Calculated properties

## La<sub>4</sub>Sn<sub>3</sub> (space group I-43d, cubic), Sb substituting for Sn (SbSn), substitution level 1/12
HISS results
D(E) averaged from about 0.4 eV below to about 0.4 eV above E<sub>F</sub>: 0.521 states/eV per atom